Calculated properties

## HZO [Pc, No. 7], defect pair of N replacing O and Ta replacing Hf (N<sub>O</sub>–Ta<sub>Hf</sub>), polar o-phase, alternating Hf/Zr (001) layers, q = 0, 4-coordinate O site, defect point group C1
PBEsol at r2SCAN's lattice results
N–Ta bond length at the defect: 1.980 Å